Crystal, Space group, System, Theory, Remark, Result
monoclinic La3CuO6, No. 10, -, SevenNet-0+D3(BJ) (machine-learned potential), without LO-TO splitting, top zone-centre optical mode 544 cm-1
tetragonal Ta4AlW5, No. 123, (100)-plane biaxial strain: -1.2%, hybrid DFT (HSE06), -, theoretical E_gap 0.00 eV
rhombohedral KInF3, No. 146, -, DFT (PBEsol), without LO-TO splitting, top zone-centre optical mode 446 cm-1
monoclinic KNaPuCl6, No. 8, (001)-plane biaxial strain: +2%, DFT (PBEsol), -, lattice parameter a 12.51 angstrom; b lattice parameter 7.366 angstrom; lattice parameter c 6.985 angstrom; ρ 3.243 g/cm^3; average nearest-neighbor distance 2.648 angstrom; shortest K nearest-neighbour distance 3.006 angstrom